Calculated properties

Compound & Space group & Functional & Bulk modulus [GPa] \\
\hline
Mg2Lu2O5 & P63/mmc & DFT (PBEsol) & 133 \\